Computed values

1. Sr₂Ag₆In (P3̄m1): GGA-PBEsol volume per atom 22 A^3/atom
2. Y₃PTe₂ (P3̄m1): r²SCAN volume per atom 27 A^3/atom
3. MoWCo₄Ni₂ (Cmmm): SevenNet-0 (machine-learned potential) volume per atom 12 A^3/atom
4. VMoSi2Ge2 (Aem2): r²SCAN volume per atom 14 A^3/atom